Crystal & Case & Method & Remark & Typical distance from Si to the nearest Si [Å] & Typical distance from Si to the nearest W [Å] & Typical distance from Si to the nearest C [Å] & Typical distance from W to the nearest W [Å] & Typical distance from W to the nearest C [Å] & Typical distance from C to the nearest C [Å] \\
\hline
amorphous W36Si24C40 & melt-quenched & DFT-PBEsol & some light atoms bonded to each other; a learned potential made the glass & 2.51 & 2.51 & 1.93 & 2.77 & 2.08 & 2.45 \\